Computed values

Compound  Space group  Case  Theory  Calculated E_gap [eV]
Pd9Ni2Au  P4/mmm  at 6 GPa  DFT (LDA)  0.0